First-principles data

## Zr4AgZn (P4/mmm), (110)-oriented surface, 9.2 Å thick layer
r2SCAN+D3(BJ)-ATM results
surface energy γ: 1.96 J/m²